Computed values

Calculations on Sc4CN [C2/m] with DFT (r2SCAN) yield a calculated band gap of 0.00 eV.

Calculations on the (010) surface of CdZnO2 [Cmc21] (12.6 Å film) with r2SCAN+SOC (remark: doubtful: it includes the strain energy of another functional's geometry) yield a surface formation energy of 1.24 J/m².

Calculations on a neutral Mo vacancy (V<sub>Mo</sub>) (10-fold site) in Mo<sub>3</sub>Si<sub>4</sub> [I4/mmm] (35-atom cell, Si-rich) with PET-OMAD-S (machine-learned potential) yield a formation energy of 2.73 eV.

With r2SCAN+SOC, we obtain for substitutional Cu on the Au site (Cu<sub>Au</sub>) in WPt<sub>6</sub>Au [P4/mmm] (1 in 4) a density of states N(E) averaged over approximately E<sub>F</sub> ± 0.4 eV of 0.696 states/eV per atom.

Calculations on neutral Au on the Sn site (Au<sub>Sn</sub>) (site 3 of 4) in Au<sub>7</sub>CuSn<sub>8</sub> [P-3m1] (48-atom cell, from the pure elements) with DFT (PBEsol) (remark: doubtful) yield a formation energy of 0.64 eV.

With DFT (PBEsol), we obtain for In<sub>4</sub>GeS<sub>3</sub> [I4/mmm] a formation energy per atom of -0.37 eV per atom.

Calculations on Al2C [P63/mmc] with DFT (PBEsol) yield a density of states N(E) averaged over approximately E<sub>F</sub> ± 0.2 eV of 0.063 states/eV per atom.

With MACE-MPA-0 (machine-learned potential), we obtain for ordered Ba<sub>0.75</sub>Sr<sub>0.25</sub>Se<sub>0.75</sub>Te<sub>0.25</sub> [Pmmm] a polycrystalline shear modulus in the Voigt-Reuss-Hill approximation of 22.90 GPa, an E<sub>Hill</sub> of 57.32 GPa, a highest Γ-point phonon frequency of the simulation cell of 129.3 cm-1, a Ba<sub>4</sub>Se<sub>3</sub>Te–Sr<sub>4</sub>Se<sub>3</sub>Te mixing energy (Pmmm endmembers as reference) of 11.38 meV per atom, a Poisson's ratio from the Hill-averaged bulk and shear moduli of 0.252 and a polycrystalline longitudinal sound velocity of 3.796 km/s.

With DFT (r2SCAN), we obtain for Au<sub>4</sub>Zn [R-3m] a density of states N(E) averaged over approximately E<sub>F</sub> ± 0.2 eV of 0.279 states/eV per atom.

Calculations on a neutral Ni vacancy (V<sub>Ni</sub>) in MgNiO<sub>3</sub> [R-3] (40-atom cell) with PBEsol+SOC yield a net magnetic moment of the simulation cell (spin only) of 3.998 Bohr magnetons, a maximum atom-resolved spin moment of 0.515 Bohr magnetons and a maximum on-site orbital magnetic moment (absolute value) of 0.009 Bohr magnetons.

Calculations on substitutional B on the O site (B<sub>O</sub>) in magnesium peroxide [Pa-3] (3.12% B) with PBEsol+D3(BJ) yield a net magnetic moment of the simulation cell (spin only) of 0.999 Bohr magnetons and a maximum atom-resolved spin moment of 0.124 Bohr magnetons.

With DFT (PBEsol), we obtain for HfZr<sub>2</sub>Cr<sub>2</sub>N<sub>5</sub>(100) [C2/m] (10.4 Å film) a net magnetic moment μ of 0.48 μB/atom.

Calculations on a two-dimensional (2D) nanosheet of SnGe<sub>5</sub>S<sub>6</sub> with PBE0@PBE yield a calculated band gap of 2.58 eV.

With PET-OMat-S (machine-learned potential), we obtain for ordered MgPd<sub>5</sub>Al<sub>1.5</sub>Ga<sub>0.5</sub> [Amm2] a volume of 15.1 Å³ per atom.

With DFT-LDA, we obtain for a substitutional Bi impurity at the Al site (site 1 of 2) in D022 vanadium trialuminide (1 in 27) (remark: doubtful: the average over energy may be far from the value at the Fermi level itself, and can even change the other way) a density of states N(E) averaged over approximately E<sub>F</sub> ± 0.4 eV of 0.479 states/eV per atom.

Calculations on a two-dimensional (2D) nanosheet of NaH<sub>2</sub>I [P2<sub>1</sub>/m] (2 layers) with r2SCAN+D3(BJ) (remark: doubtful: the cell may not be fully relaxed) yield a conduction band minimum below the vacuum level of 0.84 eV.